DFT results

## GaSb in F-43m, in compression along [111], other stresses relaxed
r2SCAN results
bond distance r_Ga–Sb (bond stretched most by the load, compressive strain 10%): 2.645 angstrom
bond distance r_Ga–Sb (bond stretched most by the load, compressive strain 12%): 2.647 angstrom
bond distance r_Ga–Sb (bond stretched most by the load, compressive strain 14%): 2.650 angstrom